First-principles data

Formula, Symmetry, Functional, Compression modulus [GPa]
cubic Li7Cu, No. 225, PBEsol, 19
cubic Li3Ge, No. 225, MACE-MPA-0 (machine-learned potential), 28
hexagonal Ti6NiAs2, No. 189, SevenNet-l3i5 (machine-learned potential), 117
tetragonal CdGa2, No. 139, PET-OMat-S (machine-learned potential), 45
monoclinic La3AuO6, No. 10, PBEsol, 124
VRu, Imma, PBEsol, 271
orthorhombic FeRhIr4, No. 38, PET-OMat-S (machine-learned potential), 210
orthorhombic Ba2CoZnN2, No. 47, PET-OMat-S (machine-learned potential), 71
tetragonal TaSi3C2Ge2, No. 115, PET-MAD-S 1.6 (machine-learned potential), 147
Ti3Mo5, Imm2, PET-OMAD-S (machine-learned potential), 183
Rb3VCO8, Cm, PET-MAD-S 1.6 (machine-learned potential), 29
rhombohedral PdCu2Zn2, No. 166, r2SCAN, 147
CsCoS2, R3m, HSE06, 68
rhombohedral Sb2S2Se, No. 166, HSE06+D3, 28
trigonal RaZn2P2, No. 164, PET-MAD-S 1.6 (machine-learned potential), 57
Ti7InN2, Fm-3m, HSE06, 177